Computed values

Within DFT-PBEsol, ordered BaSb1.5As0.5P [P1] is found to have a calculated energy band gap of 0.0 eV.
the (100) ZnNiHf2N surface [P4/nmm] (10.2 Å film) was studied in DFT-r2SCAN, where its surface energy per unit area equals 1.8 J/m2.
Within MACE-MPA-0 (machine-learned potential), a neutral Pd vacancy in TmPd2In [Fm-3m] (32-atom cell, from the pure elements) is found to have an E_f of 1.3 eV.
the (001) MoUC2 surface [Pnma] (16.5 Å film) was studied in HISS, where its calculated energy band gap equals 0.0 eV.
Within revTPSS, the (11-20) PbS surface [P63/mmc] (6.1 Å film) (remark: doubtful: it includes the strain energy of another functional's geometry) is found to have a surface energy per unit area of 0.5 J/m2.
An As_i^0 center in Ga6NP2As3 [C2] (36-atom cell) was studied in Hartree-Fock (remark: doubtful), where its total spin moment per cell equals 1 μB.
Within HISS, the (010) ordered Ga0.8Al0.2As0.2Sb0.8 surface [Cm] (6.4 Å film) is found to have a calculated energy band gap of 0.8 eV.
Within r2SCAN+D3(BJ), In2Lu4C3At6 [C2/m] is found to have an average distance from Lu to its 3 nearest neighbors of 2.512 Å and an average distance from In to its 3 nearest neighbors of 2.503 Å.